Relaxed structures from a DFT study of interstitial Si near the interface of Si4O5N2 on Si(001)

They can include metastable forms and reference structures, such as a clean host or a free molecule. Learned potentials proposed many of the starting structures, and made any amorphous part.

A periodic cell (H6N22O54Si155, charge +2), relaxed in r2SCAN:
237
Lattice="11.5491 0 0 0 11.5491 0 -0.5436 -0.5228 28.8671" pbc="T T T"
O 10.914 7.284 0.123
O 3.304 11.323 0.31
O 0.399 11.354 0.291
Si 10.304 11.413 0.469
Si 9.297 3.837 0.578
O 5.173 6.014 0.604
Si 4.939 11.222 0.637
Si 2.205 3.562 0.664
Si 4.57 7.513 0.661
Si 5.216 3.288 0.838
Si 9.473 7.427 0.972
Si 2.264 7.588 0.994
Si 1.847 11.355 1.109
Si 9.547 1.78 1.796
O 5.517 8.061 1.87
Si 9.532 9.572 1.921
Si 1.771 5.535 2.011
Si 5.472 1.448 2.133
Si 5.475 5.237 2.056
Si 1.827 1.829 2.228
Si 9.359 5.519 2.228
Si 5.503 9.654 2.306
Si 1.802 9.424 2.361
Si 7.567 1.734 3.252
Si 11.333 1.872 3.396
Si 7.379 5.63 3.425
Si 11.383 5.573 3.418
Si 7.601 9.665 3.371
Si 3.625 5.575 3.495
Si 11.313 9.468 3.486
Si 3.681 1.739 3.624
Si 3.652 9.579 3.745
Si 7.47 3.668 4.724
Si 7.471 7.638 4.7
Si 7.555 -0.051 4.802
Si 11.328 -0.085 4.762
Si 11.346 3.72 4.846
Si 11.322 7.519 4.794
Si 3.663 3.707 4.904
Si 3.662 7.527 4.869
Si 3.601 -0.08 5.045
Si 9.376 7.563 6.124
Si 1.623 -0.081 6.24
Si 5.622 -0.09 6.2
Si 9.443 -0.078 6.179
Si 1.707 3.713 6.225
Si 5.608 3.709 6.197
Si 9.381 3.73 6.153
Si 1.694 7.563 6.174
Si 5.605 7.591 6.173
Si 5.605 5.664 7.538
Si 9.374 5.665 7.529
Si 1.658 9.509 7.517
Si 5.568 9.523 7.532
Si 9.402 9.509 7.494
Si 1.672 1.817 7.6
Si 5.576 1.806 7.567
Si 9.407 1.825 7.557
Si 1.696 5.663 7.566
Si 3.594 9.544 8.847
Si 3.631 1.802 8.898
Si 7.478 1.81 8.919
Si 11.312 1.827 8.946
Si 3.65 5.681 8.899
Si 7.484 5.681 8.937
Si 11.304 5.681 8.915
Si 7.488 9.536 8.883
Si 11.308 9.532 8.89
Si 3.634 3.727 10.241
Si 3.594 7.651 10.233
Si 3.602 -0.116 10.256
Si 7.468 -0.109 10.284
Si 11.315 -0.11 10.297
Si 7.462 3.733 10.258
Si 11.314 3.748 10.28
Si 7.447 7.642 10.263
Si 11.309 7.64 10.262
Si 5.511 -0.142 11.62
Si 1.716 3.719 11.611
Si 5.54 3.736 11.618
Si 9.375 3.72 11.603
Si 1.685 7.627 11.639
Si 5.496 7.712 11.609
Si 9.377 7.71 11.595
Si 1.708 -0.108 11.662
Si 9.387 -0.061 11.656
Si 9.349 5.719 12.786
Si 1.67 5.647 12.936
Si 5.435 5.745 12.85
Si 1.71 1.823 13.034
Si 5.565 1.771 12.953
Si 9.333 9.604 13.043
Si 9.399 1.851 13.057
Si 1.738 9.537 13.062
Si 5.527 9.576 13.119
Si 7.412 5.866 14.042
Si 11.215 5.611 14.157
Si 3.681 1.787 14.345
Si 3.574 5.711 14.326
Si -0.25 9.601 14.319
Si -0.204 1.821 14.44
Si 7.435 1.77 14.383
Si 7.464 9.706 14.523
Si 3.615 9.502 14.554
Si 7.156 3.921 15.227
Si 11.226 7.562 15.413
Si 3.71 3.748 15.643
Si 7.378 7.634 15.605
Si 10.981 3.803 15.703
Si -0.233 -0.113 15.825
Si 3.714 -0.031 15.844
Si 3.609 7.487 15.906
Si 7.58 0.054 16.087
Si 8.855 3.928 16.683
Si 9.355 7.188 16.743
Si 5.585 4.479 16.858
Si 1.432 7.21 16.861
H 1.573 1.872 17.048
Si 5.672 6.832 17
Si 1.719 0.197 17.054
Si 2.169 3.431 17.341
N 9.176 5.497 17.342
Si 5.556 0.017 17.365
Si 9.66 0.022 17.518
Si 0.571 5.018 17.461
O 8.261 2.79 17.759
O 1.246 8.219 18.14
O 5.346 10.127 18.193
O 6.032 3.961 18.38
N 9.778 7.651 18.398
N 5.646 1.354 18.535
O 6.244 6.982 18.535
O 9.491 10.255 18.459
O 10.275 1.164 18.57
Si 6.896 2.602 18.653
O 2.864 3.126 18.764
Si 9.628 6.026 18.871
O -0.356 5.374 19.2
Si 1.888 -0.03 19.434
Si 9.4 8.957 19.427
O 3.401 8.679 19.523
Si 1.784 8.47 19.642
Si 4.445 9.933 19.555
N 3.593 -0.105 19.673
Si 7.132 7.043 19.898
Si 4.605 1.285 19.968
N 1.098 1.483 20.011
N 7.823 8.629 20.009
Si 10.909 1.357 20.074
O 7.484 2.296 20.12
N 8.495 5.872 20.089
N 1.204 10.05 20.116
Si 2.143 2.882 20.232
O 1.341 7.078 20.473
O 1.414 4.297 20.736
Si 0.492 5.672 20.697
O 7.666 -0.359 20.756
O 10.396 9.056 20.754
O 5.449 9.672 20.788
O 10.607 0.036 20.941
O 10.249 2.576 20.912
N 3.566 2.356 20.97
H 6.161 6.783 20.956
Si 7.052 9.721 21.066
Si 7.193 1.124 21.239
Si -0.106 10.235 21.23
N 5.534 1.05 21.44
Si 9.029 5.617 21.706
N 10.799 5.816 21.904
O 8.641 4.137 22.216
H 3.3 0.144 22.312
Si 4.085 1.38 22.316
Si 9.342 2.684 22.287
O 8.159 1.584 22.441
O 8.141 6.717 22.484
O 7.344 9.262 22.597
O 0.534 10.399 22.708
O 5.674 7.409 23.349
Si 7.259 7.8 23.308
O 10.266 2.487 23.581
Si 11.003 6.139 23.648
O 4.053 1.946 23.823
H 1.132 4.546 23.797
O 10.862 7.727 23.972
Si 1.008 10.879 24.224
H 7.07 4.355 24.279
N 0.879 5.411 24.26
O 3.258 8.073 24.319
O 9.658 5.534 24.351
O 2.507 -0.095 24.465
O 0.064 0.552 24.671
Si 4.733 7.478 24.675
N 7.875 7.714 24.896
Si 10.488 1.662 24.963
Si 3.596 0.953 25.066
N 7.127 4.912 25.12
N 0.892 9.444 25.127
O 4.621 5.981 25.331
Si 8.408 6.038 25.278
Si 10.916 8.714 25.286
O 9.809 9.888 25.37
O 4.913 0.148 25.514
O 9.185 0.892 25.532
Si 2.224 8.471 25.532
N 5.408 8.565 25.824
Si 1.364 5.507 25.936
O 10.952 2.764 26.027
Si 7.089 8.785 26.028
N 7.297 10.506 26.031
Si 5.749 5.097 26.132
O 1.821 7.035 26.165
Si 8.922 10.985 26.202
O 3.038 1.878 26.258
O 2.488 4.415 26.346
O 10.869 7.852 26.64
Si 5.972 -0.146 26.717
O 2.989 9.333 26.653
N 5.112 3.633 26.781
N 8.89 6.08 26.901
Si 3.416 3.271 27.041
N 0.032 5.225 26.994
Si 4.483 9.05 27.18
O 6.503 1.253 27.339
Si -0.38 3.601 27.383
O 6.309 5.989 27.377
Si 10.469 6.469 27.393
O 7.503 8.321 27.53
O 9.273 11.011 27.788
Si 6.099 2.728 27.929
Si 7.648 6.729 27.914
N 5.138 10.467 27.926
O 0.757 2.808 28.195
O 4.397 7.833 28.218
O 7.469 3.426 28.432
O 9.943 3.632 28.402
H 1.208 7.316 28.503
N 3.208 3.025 28.76

A periodic cell (H6N22O54Si155), relaxed in r2SCAN:
237
Lattice="11.5491 0 0 0 11.5491 0 -0.5436 -0.5228 28.8671" pbc="T T T"
O 10.892 7.317 0.176
O 0.384 11.337 0.28
O 3.299 11.316 0.314
Si 10.289 11.42 0.477
Si 2.184 3.545 0.615
Si 9.28 3.855 0.599
O 5.147 6.015 0.581
Si 4.565 7.524 0.641
Si 4.941 11.248 0.619
Si 5.202 3.284 0.813
Si 9.444 7.451 1.01
Si 2.265 7.573 1.001
Si 1.835 11.338 1.1
Si 9.554 1.783 1.802
O 5.556 8.064 1.818
Si 9.538 9.584 1.949
Si 5.463 5.231 2.03
Si 1.775 5.507 1.993
Si 5.486 1.453 2.117
Si 1.827 1.817 2.2
Si 9.342 5.524 2.246
Si 5.529 9.652 2.274
Si 1.813 9.409 2.359
Si 7.581 1.707 3.251
Si 11.352 1.844 3.392
Si 11.393 5.543 3.406
Si 7.364 5.602 3.429
Si 7.608 9.644 3.38
Si 3.632 5.543 3.483
Si 11.334 9.438 3.489
Si 3.69 1.712 3.602
Si 3.683 9.548 3.721
Si 7.495 3.633 4.722
Si 7.492 7.604 4.702
Si 7.584 -0.079 4.806
Si 11.381 3.687 4.838
Si 11.358 7.481 4.789
Si 11.373 11.427 4.755
Si 3.698 3.669 4.892
Si 3.696 7.494 4.853
Si 3.646 11.434 5.026
Si 9.421 3.678 6.141
Si 9.414 7.507 6.115
Si 5.643 3.65 6.197
Si 1.749 3.661 6.215
Si 1.738 7.512 6.166
Si 5.636 7.538 6.172
Si 1.674 11.411 6.228
Si 5.66 11.408 6.204
Si 9.492 11.414 6.162
Si 9.478 1.761 7.532
Si 5.658 5.603 7.534
Si 9.433 5.604 7.519
Si 1.723 9.452 7.513
Si 5.626 9.461 7.534
Si 9.465 9.452 7.482
Si 5.636 1.747 7.575
Si 1.736 1.755 7.585
Si 1.756 5.604 7.557
Si -0.169 1.75 8.93
Si 3.689 1.723 8.896
Si 7.568 1.722 8.898
Si 3.71 5.605 8.896
Si 7.55 5.597 8.925
Si 11.368 5.604 8.906
Si 3.661 9.469 8.853
Si 7.561 9.455 8.876
Si 11.375 9.456 8.881
Si 3.707 3.644 10.234
Si 7.576 3.633 10.232
Si 3.682 7.568 10.235
Si -0.149 3.663 10.267
Si -0.149 7.559 10.253
Si 7.56 7.552 10.252
Si -0.154 11.36 10.284
Si 3.678 11.353 10.263
Si 7.551 11.356 10.275
Si 5.602 -0.209 11.62
Si 9.473 -0.18 11.644
Si 1.792 3.624 11.61
Si 5.653 3.6 11.557
Si 9.478 3.618 11.605
Si 1.772 7.528 11.639
Si 5.614 7.62 11.579
Si 9.489 7.579 11.609
Si 1.781 -0.2 11.663
Si 5.638 5.606 12.737
Si 9.555 5.592 12.837
Si 1.815 5.547 12.941
Si 1.772 1.722 13.037
Si 5.606 1.695 12.981
Si 9.467 1.722 13.03
Si 9.456 9.478 13.041
Si 1.817 9.436 13.058
Si 5.635 9.488 13.084
Si 7.571 5.734 13.998
Si 3.824 5.539 14.182
Si -0.136 5.42 14.27
Si -0.164 1.666 14.413
Si 3.716 1.711 14.396
Si 7.51 1.691 14.365
Si -0.148 9.412 14.368
Si 3.727 9.421 14.496
Si 7.573 9.605 14.496
Si 7.39 3.832 15.261
Si -0.05 7.378 15.547
Si 7.584 7.513 15.541
Si 3.722 3.696 15.674
Si 3.861 7.345 15.658
Si -0.163 -0.254 15.811
Si 3.706 -0.16 15.835
Si -0.236 3.559 15.805
Si 7.623 -0.034 16.057
Si 9.111 3.853 16.748
Si 1.957 6.509 16.749
Si 5.683 4.412 16.772
Si 9.523 7.084 16.784
Si 5.837 6.759 16.903
Si 1.795 4.134 16.977
Si 1.736 0.024 17.124
H 1.784 1.548 17.183
Si 1.437 8.655 17.193
Si 5.563 -0.048 17.309
N 9.332 5.422 17.414
Si 9.692 -0.019 17.474
O 8.335 2.754 17.768
O 5.303 10.11 18.214
O 6.081 3.942 18.331
N 5.663 1.344 18.427
N 9.674 7.648 18.428
O 10.276 1.156 18.51
O 2.038 3.685 18.536
O 6.304 6.971 18.47
O 9.456 10.272 18.476
Si 6.933 2.583 18.595
O 0.69 8.603 18.654
Si 9.687 6.021 18.96
Si 9.368 8.978 19.442
Si 1.82 0.023 19.539
O 11.146 5.53 19.468
O 3.226 8.78 19.536
Si 4.353 9.975 19.548
N 3.555 -0.033 19.629
Si 4.554 1.368 19.799
Si 7.134 7.059 19.868
Si 10.846 1.423 20.027
N 1.027 1.579 20.012
Si 1.944 3.099 20.049
Si 1.638 8.616 19.97
N 7.779 8.667 20.032
O 7.442 2.294 20.093
N 8.473 5.906 20.135
N 1.261 10.226 20.541
N 3.499 2.573 20.592
O 7.51 -0.321 20.814
Si 0.438 5.768 20.837
O 1.329 7.19 20.762
O 10.347 9.149 20.792
O 5.345 9.673 20.794
O 10.491 0.133 20.927
O 10.139 2.625 20.869
H 6.121 6.823 20.898
O 1.356 4.383 20.953
Si 6.953 9.731 21.071
Si 7.062 1.184 21.236
N 5.383 1.205 21.353
Si -0.238 10.368 21.355
Si 8.997 5.651 21.749
N 10.734 5.889 22.045
H 2.922 0.554 22.097
Si 3.895 1.649 22.086
Si 9.269 2.694 22.267
O 8.614 4.17 22.284
O 8.031 1.649 22.442
O 8.075 6.71 22.555
O 7.248 9.274 22.611
O 0.167 10.569 22.914
Si 7.195 7.817 23.323
O 5.611 7.414 23.371
O 10.219 2.41 23.543
O 3.953 2.074 23.66
Si 10.954 6.183 23.734
H 1.243 4.735 23.761
O 10.814 7.769 24.086
H 7.066 4.4 24.33
N 0.851 5.476 24.327
O 3.201 8.112 24.342
Si 0.916 10.993 24.313
O 2.455 -0.012 24.363
O 9.637 5.562 24.467
Si 4.678 7.517 24.69
O 0.082 0.676 24.937
Si 3.554 1.064 24.916
N 7.818 7.76 24.92
Si 10.421 1.734 25.002
N 7.096 4.97 25.164
N 0.859 9.527 25.183
Si 8.371 6.102 25.325
O 4.87 0.265 25.422
O 4.575 6.033 25.377
Si 10.886 8.786 25.356
O 9.767 9.949 25.415
O 9.12 0.95 25.566
Si 2.181 8.539 25.555
N 5.36 8.62 25.82
O 10.778 2.919 26.023
Si 1.342 5.581 25.982
Si 7.039 8.838 26.034
N 7.243 10.558 26.013
O 3.011 1.982 26.129
Si 5.719 5.157 26.161
O 1.79 7.113 26.223
Si 8.864 11.04 26.223
O 2.474 4.505 26.41
Si 5.904 -0.078 26.645
O 10.841 7.956 26.737
O 2.957 9.411 26.658
N 5.093 3.683 26.787
Si 3.397 3.309 27.012
N 0.004 5.306 27.035
N 8.857 6.167 26.951
Si 4.445 9.105 27.175
O 6.464 1.302 27.282
Si -0.427 3.682 27.39
O 6.279 6.044 27.413
Si 10.441 6.547 27.439
O 7.438 8.392 27.553
O 9.212 11.042 27.813
Si 6.086 2.762 27.911
N 5.097 10.537 27.883
Si 7.609 6.805 27.951
O 0.734 2.841 28.131
O 4.353 7.884 28.21
O 7.474 3.424 28.42
O 9.955 3.703 28.478
H 1.204 7.306 28.515
N 3.193 2.985 28.722

A periodic cell (H6N22O54Si155, charge -1, net moment 1 μB), relaxed in r2SCAN:
237
Lattice="11.5491 0 0 0 11.5491 0 -0.5436 -0.5228 28.8671" pbc="T T T"
O 10.895 7.299 0.175
O 0.384 11.32 0.277
O 3.298 11.297 0.312
Si 10.29 11.402 0.481
Si 2.184 3.528 0.616
Si 9.282 3.835 0.601
O 5.144 5.998 0.581
Si 4.563 7.508 0.643
Si 4.94 11.229 0.622
Si 5.202 3.266 0.817
Si 9.447 7.433 1.012
Si 2.264 7.558 1.003
Si 1.835 11.321 1.101
Si 9.555 1.764 1.806
O 5.557 8.048 1.815
Si 5.463 5.214 2.031
Si 1.775 5.49 1.994
Si 9.538 9.566 1.954
Si 5.485 1.435 2.119
Si 1.827 1.801 2.201
Si 9.344 5.506 2.247
Si 5.53 9.636 2.277
Si 1.812 9.393 2.362
Si 7.579 1.69 3.254
Si 11.353 1.826 3.396
Si 11.393 5.526 3.41
Si 7.364 5.585 3.429
Si 7.608 9.626 3.386
Si 3.63 5.526 3.484
Si 11.334 9.421 3.495
Si 3.689 1.695 3.604
Si 3.683 9.532 3.724
Si 7.493 3.618 4.726
Si 7.493 7.586 4.707
Si 11.381 3.67 4.841
Si 11.359 7.463 4.795
Si 11.373 11.411 4.762
Si 7.585 11.454 4.812
Si 3.695 3.653 4.893
Si 3.695 7.477 4.857
Si 3.646 11.417 5.029
Si 9.42 3.663 6.145
Si 9.415 7.49 6.122
Si 1.749 3.645 6.22
Si 5.637 3.636 6.198
Si 1.738 7.495 6.173
Si 5.635 7.521 6.176
Si 1.676 11.394 6.236
Si 5.659 11.393 6.21
Si 9.492 11.399 6.17
Si 9.479 1.749 7.538
Si 5.656 5.586 7.538
Si 9.434 5.587 7.525
Si 1.725 9.434 7.521
Si 5.625 9.445 7.54
Si 9.467 9.434 7.488
Si 1.736 1.74 7.592
Si 5.632 1.735 7.577
Si 1.756 5.587 7.564
Si -0.169 1.736 8.938
Si 3.688 1.708 8.906
Si 7.564 1.712 8.895
Si 3.71 5.588 8.905
Si 7.549 5.58 8.929
Si 11.37 5.587 8.915
Si 7.562 9.438 8.879
Si 11.377 9.439 8.89
Si 3.662 9.451 8.863
Si 3.707 3.629 10.247
Si 7.582 3.618 10.239
Si 3.682 7.549 10.248
Si -0.143 3.647 10.28
Si -0.146 7.542 10.264
Si 7.561 7.534 10.257
Si -0.153 11.346 10.29
Si 3.676 11.336 10.274
Si 7.546 11.347 10.268
Si 9.463 -0.187 11.634
Si 1.795 3.614 11.631
Si 5.657 3.587 11.563
Si 9.482 3.61 11.616
Si 5.616 7.603 11.588
Si 9.488 7.56 11.612
Si 5.606 11.322 11.625
Si 1.772 7.509 11.653
Si 1.777 11.329 11.675
Si 5.64 5.59 12.75
Si 9.576 5.582 12.854
Si 1.775 1.704 13.048
Si 5.611 1.677 12.983
Si 9.473 1.707 13.031
Si 1.82 5.535 12.97
Si 9.451 9.47 13.02
Si 1.802 9.418 13.07
Si 5.629 9.473 13.091
Si 7.584 5.716 13.999
Si 3.832 5.529 14.204
Si -0.119 5.434 14.315
Si -0.161 1.646 14.424
Si 3.726 1.694 14.402
Si 7.516 1.675 14.365
Si -0.177 9.377 14.362
Si 3.721 9.386 14.505
Si 7.577 9.583 14.489
Si 7.395 3.815 15.263
Si 7.602 7.492 15.541
Si -0.015 7.393 15.604
Si 3.726 3.679 15.68
Si 3.879 7.322 15.697
Si 3.712 -0.188 15.832
Si -0.224 3.539 15.817
Si -0.159 11.259 15.806
Si 7.629 -0.057 16.054
Si 9.122 3.832 16.741
Si 5.686 4.397 16.769
Si 9.539 7.069 16.773
Si 2.07 6.456 16.853
Si 5.854 6.743 16.892
Si 1.806 4.127 16.977
Si 1.742 -0.022 17.118
H 1.776 1.504 17.18
Si 1.425 8.613 17.159
Si 5.569 -0.073 17.306
N 9.338 5.402 17.409
Si 9.702 -0.046 17.468
O 8.343 2.734 17.77
O 5.318 10.091 18.225
O 6.086 3.923 18.331
N 5.669 1.322 18.427
N 9.67 7.625 18.429
O 10.28 1.13 18.512
O 2.031 3.631 18.531
O 6.313 6.954 18.467
O 9.461 10.253 18.482
Si 6.938 2.565 18.589
O 0.698 8.571 18.651
Si 9.689 6 18.951
Si 9.377 8.955 19.44
Si 1.823 -0.01 19.527
O 11.145 5.503 19.469
N 3.559 -0.058 19.631
O 3.246 8.751 19.566
Si 4.361 9.951 19.552
Si 4.557 1.343 19.793
Si 7.142 7.041 19.86
Si 10.852 1.393 20.025
N 1.031 1.545 20.02
Si 1.943 3.066 20.043
Si 1.649 8.585 19.954
N 7.788 8.648 20.037
O 7.444 2.277 20.093
N 8.477 5.884 20.134
N 1.269 10.195 20.539
N 3.501 2.546 20.594
O 7.521 -0.339 20.82
Si 0.446 5.744 20.828
O 1.335 7.163 20.765
O 10.351 9.123 20.797
O 5.355 9.66 20.803
O 10.495 0.106 20.931
O 10.144 2.597 20.869
H 6.133 6.806 20.897
O 1.357 4.355 20.952
Si 6.962 9.712 21.07
Si 7.065 1.166 21.232
Si -0.228 10.34 21.348
N 5.388 1.182 21.352
Si 9.004 5.628 21.741
N 10.74 5.866 22.044
H 2.929 0.524 22.102
Si 3.898 1.622 22.079
Si 9.273 2.67 22.262
O 8.625 4.149 22.286
O 8.03 1.632 22.443
O 8.084 6.681 22.564
O 7.257 9.253 22.613
O 0.173 10.547 22.912
Si 7.203 7.796 23.318
O 5.618 7.392 23.373
O 10.222 2.382 23.541
O 3.955 2.051 23.657
H 1.276 4.748 23.744
Si 10.957 6.161 23.728
O 10.813 7.748 24.084
H 7.07 4.385 24.327
N 0.853 5.457 24.328
O 3.206 8.088 24.343
Si 0.919 10.97 24.308
O 2.458 -0.034 24.368
O 9.646 5.541 24.475
Si 4.684 7.497 24.689
O 0.085 0.651 24.941
Si 3.558 1.044 24.912
N 7.822 7.74 24.92
Si 10.425 1.71 24.999
N 7.102 4.949 25.166
N 0.862 9.503 25.181
Si 8.377 6.082 25.324
O 4.873 0.244 25.422
O 4.581 6.013 25.378
Si 10.889 8.764 25.352
O 9.771 9.927 25.419
O 9.123 0.928 25.567
Si 2.184 8.516 25.555
N 5.363 8.6 25.82
O 10.778 2.896 26.021
Si 1.344 5.56 25.981
Si 7.043 8.817 26.033
N 7.245 10.538 26.015
O 3.017 1.962 26.128
Si 5.725 5.136 26.162
O 1.796 7.092 26.226
Si 8.867 11.019 26.225
O 2.477 4.485 26.409
Si 5.905 -0.099 26.646
O 10.845 7.933 26.734
O 2.96 9.392 26.656
N 5.096 3.663 26.788
Si 3.4 3.289 27.012
N 0.006 5.285 27.033
N 8.859 6.148 26.951
Si 4.447 9.085 27.175
O 6.464 1.282 27.283
Si -0.426 3.66 27.389
O 6.283 6.024 27.415
Si 10.444 6.526 27.439
O 7.439 8.372 27.552
O 9.211 11.023 27.816
Si 6.086 2.742 27.915
N 5.098 10.517 27.883
Si 7.612 6.787 27.953
O 0.736 2.821 28.13
O 4.352 7.862 28.207
O 7.476 3.404 28.421
O 9.954 3.682 28.475
H 1.205 7.294 28.517
N 3.194 2.967 28.721

A periodic cell (H6N22O54Si155, charge -2), relaxed in r2SCAN:
237
Lattice="11.5491 0 0 0 11.5491 0 -0.5436 -0.5228 28.8671" pbc="T T T"
O 10.911 7.282 0.148
O 0.411 11.328 0.278
O 3.314 11.309 0.311
Si 10.316 11.398 0.496
Si 2.209 3.546 0.647
Si 9.301 3.827 0.583
O 5.165 6.008 0.587
Si 4.955 11.235 0.63
Si 4.58 7.516 0.65
Si 5.214 3.273 0.825
Si 9.471 7.431 1
Si 2.283 7.574 1.01
Si 1.857 11.336 1.112
Si 9.569 1.767 1.805
O 5.566 8.061 1.826
Si 5.483 5.221 2.038
Si 1.797 5.51 2.01
Si 9.559 9.564 1.957
Si 5.499 1.442 2.126
Si 1.845 1.815 2.218
Si 9.372 5.503 2.232
Si 5.544 9.648 2.289
Si 1.831 9.41 2.375
Si 7.594 1.706 3.257
Si 11.364 1.841 3.402
Si 11.409 5.546 3.412
Si 7.39 5.596 3.424
Si 7.626 9.637 3.39
Si 3.654 5.545 3.495
Si 11.35 9.438 3.508
Si 3.706 1.712 3.618
Si 3.699 9.55 3.741
Si 7.499 3.636 4.734
Si 7.506 7.597 4.714
Si 7.595 -0.079 4.819
Si 11.389 3.691 4.846
Si 11.365 7.479 4.806
Si 11.376 11.431 4.779
Si 3.705 3.672 4.907
Si 3.705 7.494 4.873
Si 3.655 11.438 5.049
Si 9.427 3.692 6.148
Si 9.421 7.511 6.134
Si 1.753 3.671 6.232
Si 5.647 3.663 6.214
Si 1.743 7.515 6.186
Si 5.646 7.54 6.189
Si 5.669 11.415 6.225
Si 9.493 11.425 6.19
Si 1.68 11.42 6.254
Si 9.472 1.79 7.548
Si 9.432 5.612 7.538
Si 1.721 9.455 7.533
Si 9.46 9.456 7.498
Si 1.734 1.773 7.609
Si 5.635 1.762 7.592
Si 1.753 5.611 7.58
Si 5.652 5.61 7.557
Si 5.627 9.469 7.552
Si 3.688 1.745 8.922
Si 7.562 1.768 8.921
Si 3.704 5.619 8.927
Si 7.546 5.613 8.949
Si 11.363 5.615 8.931
Si 3.658 9.477 8.876
Si 7.559 9.465 8.896
Si 11.367 9.466 8.899
Si 11.369 1.776 8.95
Si -0.169 -0.172 10.293
Si 3.669 -0.18 10.279
Si 7.562 -0.163 10.266
Si -0.166 3.684 10.309
Si 3.692 3.664 10.275
Si 7.537 3.67 10.29
Si -0.166 7.57 10.277
Si 3.669 7.58 10.269
Si 7.542 7.564 10.282
Si 5.622 -0.169 11.59
Si 9.45 3.645 11.646
Si 5.61 3.679 11.641
Si 5.6 7.635 11.614
Si 9.47 7.586 11.635
Si 1.76 -0.186 11.673
Si 9.468 -0.163 11.662
Si 1.778 3.644 11.654
Si 1.755 7.543 11.663
Si 9.495 5.614 12.891
Si 5.518 5.681 12.883
Si 5.599 1.711 12.973
Si 1.767 5.575 12.985
Si 5.663 9.547 13.045
Si 1.755 1.724 13.062
Si 9.46 1.738 13.058
Si 1.801 9.459 13.072
Si 9.442 9.491 13.055
Si 7.509 5.773 14.074
Si -0.183 5.433 14.305
Si 3.721 1.74 14.381
Si 7.49 1.71 14.374
Si 3.675 5.653 14.373
Si -0.174 9.4 14.383
Si 3.768 9.483 14.434
Si -0.174 1.685 14.461
Si 7.557 9.607 14.512
Si 7.324 3.833 15.291
Si -0.154 7.375 15.556
Si 7.463 7.552 15.629
Si 3.64 3.691 15.7
Si -0.194 -0.281 15.819
Si 3.719 -0.138 15.813
Si 3.691 7.556 15.823
Si -0.224 3.595 15.866
Si 7.612 -0.028 16.061
Si 9.073 3.831 16.734
Si 5.585 4.432 16.786
Si 9.437 7.087 16.762
H 1.669 1.558 16.926
Si 5.652 6.765 16.951
Si 1.663 7.408 16.995
Si 1.723 0.079 17.066
Si 1.823 4.052 17.127
Si 5.559 -0.051 17.315
N 9.225 5.419 17.383
Si 9.678 -0.06 17.491
O 8.32 2.737 17.794
Si 2.949 5.849 18.025
O 1.176 8.541 18.128
O 5.335 10.112 18.236
O 6.047 3.941 18.333
N 5.637 1.334 18.449
N 9.735 7.605 18.425
O 1.908 3.117 18.497
O 6.265 6.958 18.485
O 9.452 10.214 18.479
O 10.26 1.076 18.576
Si 6.901 2.589 18.596
Si 9.635 5.971 18.917
O 11.047 5.359 19.424
Si 9.363 8.911 19.43
Si 1.804 -0.042 19.453
N 3.536 -0.091 19.645
O 3.337 8.71 19.602
Si 4.387 9.947 19.568
Si 1.706 8.512 19.66
Si 4.527 1.319 19.813
Si 7.092 7.039 19.866
N 7.77 8.638 20.021
Si 10.818 1.281 20.103
O 7.401 2.305 20.11
Si 1.886 2.925 20.086
N 8.436 5.891 20.118
N 0.99 1.397 20.164
N 1.161 10.072 20.235
O 1.223 7.148 20.512
N 3.459 2.488 20.65
Si 0.41 5.696 20.719
O 7.542 -0.323 20.808
O 10.338 9.017 20.783
O 5.381 9.689 20.826
O 10.116 2.507 20.912
O 1.323 4.305 20.872
H 6.109 6.818 20.93
O 10.453 -0.018 20.993
Si 6.987 9.726 21.063
Si 7.046 1.169 21.23
Si -0.193 10.219 21.26
N 5.374 1.146 21.362
Si 9.001 5.631 21.709
N 10.748 5.854 21.994
H 2.958 0.435 22.146
Si 3.889 1.564 22.108
Si 9.233 2.665 22.279
O 8.614 4.154 22.258
O 7.982 1.64 22.466
O 8.104 6.685 22.559
O 7.298 9.262 22.606
O 0.394 10.401 22.777
Si 7.227 7.805 23.308
O 5.64 7.408 23.369
O 10.166 2.42 23.573
O 3.947 2.023 23.677
H 1.334 4.801 23.688
Si 10.966 6.155 23.681
O 10.81 7.744 24.04
Si 0.972 10.9 24.224
H 7.071 4.391 24.301
N 0.861 5.455 24.297
O 3.224 8.078 24.342
O 2.493 -0.082 24.401
O 9.665 5.537 24.453
O 0.066 0.58 24.745
Si 4.706 7.497 24.686
Si 3.574 1.017 24.936
N 7.838 7.737 24.913
Si 10.458 1.674 24.97
N 7.115 4.94 25.149
N 0.875 9.473 25.16
Si 8.392 6.075 25.303
Si 10.9 8.739 25.325
O 4.904 0.235 25.431
O 4.602 6.008 25.365
O 9.787 9.907 25.414
O 9.176 0.911 25.601
Si 2.197 8.492 25.554
N 5.378 8.6 25.82
O 10.923 2.809 26.005
Si 1.352 5.536 25.954
Si 7.06 8.811 26.03
N 7.27 10.532 26.023
O 3.033 1.93 26.156
Si 5.74 5.126 26.152
O 1.819 7.062 26.22
Si 8.896 10.998 26.238
O 2.484 4.455 26.376
Si 5.931 -0.104 26.658
O 10.866 7.894 26.697
O 2.967 9.368 26.66
N 5.107 3.655 26.781
N 8.869 6.13 26.932
Si 3.411 3.278 27.014
N 0.014 5.252 27.003
Si 4.461 9.082 27.177
O 6.488 1.279 27.293
Si -0.392 3.622 27.37
O 6.299 6.014 27.403
Si 10.456 6.496 27.415
O 7.459 8.358 27.545
O 9.237 10.988 27.826
Si 6.092 2.739 27.921
Si 7.631 6.772 27.943
N 5.111 10.514 27.887
O 0.753 2.824 28.171
O 4.382 7.859 28.21
O 7.47 3.416 28.434
O 9.934 3.63 28.393
H 1.216 7.304 28.525
N 3.208 2.984 28.727
